Calculated properties

At the r2SCAN with HSE06 band edges level, a Bi/AlN(0001) Schottky junction (remark: this method failed its lab check) shows a φ_Bn of 2.13 eV and a φ_Bp of 3.48 eV.
At the r2SCAN with hybrid band edges level, amorphous Er0.6Al0.4O1.09N0.27 on GaN (remark: a learned potential made the glass; this method failed a lab check: barrier for electrons; 4f levels left out) shows a conduction-edge offset (barrier for electrons) of 1.287 eV.